{"compound": "IGZO", "space_group": "P2/m", "system": "Li substitutional on Zn complexed with a Mg substitutional on Zn (Li_Zn–Mg_Zn), Ga and Zn ordered in rows, charge 0, spin 1/2, about C1 symmetry, nucleus: Ga with 5 O at 1.87 to 2.11 Å, 1.91 Å from the atom with the most spin", "method": "r²SCAN on HSE06 geometries", "spin-up minus spin-down electron count in the atom's Voronoi cell [electrons]": -0.011}
{"compound": "amorphous In-Ga-Zn oxide (In:Ga:Zn = 10:1:1)", "system": "O vacancy holding one H (charge 0; as H on metal; the missing O was bonded to 3 In and 1 Ga; nearest metals Ga at 1.8 Å, In at 2.3 Å, In at 2.5 Å, In at 2.8 Å and In at 3.5 Å)", "method": "HSE06", "remark": "not checked against measurements; a learned potential made the glass; it may ionize in a larger cell", "Eq − ½(E_(q−1) + E_(q+1)) (> 0: charge state q never stable) [eV]": 0.66}
{"compound": "α-cristobalite SiO2(101) with 4.9 single silanols per nm²", "system": "band of the rock of CH2 bonded to C and N (mixed with the rock of CH3 bonded to C; the highest in wavenumber of 3 such; 2 modes per cell) at the reacting site after the step O-H* + Hf(NEt2)4 → O-Hf(NEt2)3* + HNEt2, 1.6 nm² cell", "method": "PBEsol", "remark": "not checked against measurements; the product may have lower forms", "infrared intensity I⊥ (per cell, field perpendicular to the surface plane) [km/mol]": 27}
{"compound": "the second intermediate in the aqueous cleavage of the Si-Si bond of Si(NH2)3-SiH3 (a cluster model of silicon-rich nitride) by F⁻", "system": "3 further explicit waters, etchant at 1 mol/L, associative path; at this point: with the bond broken and a new group on the center", "method": "B3LYP-D4/C-PCM", "interatomic distance r(Si-Si) for the bond to the departing group [Å]": 4.282, "Si–F bond distance (new bond) [Å]": 1.635, "bond angle between the newly attached and departing groups [degrees]": 90}